DFT results

SevenNet-0 (machine-learned potential) run on L21 Fe2GeTi finished: formation energy = -0.5 eV/atom
r²SCAN run on CdBe3S3Se [Pmm2] finished: formation energy = -1.0 eV/atom
LDA run on monoclinic Al2Cu3Ni2Ti3 [Pm] (remark: doubtful: it includes the strain energy of another functional's geometry) finished: formation energy = -0.2 eV/atom
PBEsol run on tetragonal AuLaPb2Pt [P4/nmm] finished: formation energy = -0.5 eV/atom
optPBE-vdW run on trigonal C2Ga2MnV3 [P-3m1], P-3m1 ordering, 17% unlike pairs (remark: doubtful: it includes the strain energy of another functional's geometry) finished: formation energy = -0.4 eV/atom
r²SCAN run on orthorhombic Cu2CdSnSe4 (copper cadmium tin selenide) [Ama2] finished: formation energy = -0.4 eV/atom
PET-MAD-S 1.6 (machine-learned potential) run on tetragonal Ir4MgTi2Zn [I4/mmm] finished: formation energy = -0.8 eV/atom
HSE06 run on tetragonal HgK2Se4Si [I-42m] finished: formation energy = -0.9 eV/atom